First-principles data

Within PBE, Na2Pt (space group Cmcm) (ε_biaxial = +1.5%, strain plane (10-10)) (remark: doubtful) is found to have a lattice parameter b of 8.525 Å.